DFT results

According to r2SCAN meta-GGA, Sc6InS4 [No. 63] has an average QTAIM charge of Sc of 1.45 e, an average QTAIM charge of In of -1.99 e and an average QTAIM charge of S of -1.67 e. According to r2SCAN+rVV10, hexagonal LaCl3 has an average QTAIM charge of La of 2.13 e and an average QTAIM charge of Cl of -0.71 e.